{"compound": "cubic CoCuAl", "space_group": "#216", "system": "Cd_Cu defect, 1-in-16 replacement", "method": "r²SCAN", "remark": "doubtful: the cells may be in different spin or electronic states, so their differences needn't come from the stated change", "substitution energy [eV]": -3.93}
{"compound": "Ba2Mg4GaSn3", "space_group": "P-4m2", "system": "neutral Mg vacancy (site 2 of 3), 30-atom cell", "method": "r²SCAN", "mean outward shift of the defect site's first shell of neighbours [Å]": -0.029, "largest shift of a host atom [Å]": 0.098}
{"compound": "triclinic Y2Mg3Si2", "space_group": "#2", "method": "HSE06", "theoretical band gap [eV]": 0.00}
{"compound": "monoclinic HfZr3SiN2", "space_group": "#5", "method": "PBEsol", "density of states within about 0.4 eV of the Fermi level [states/eV per atom]": 0.528}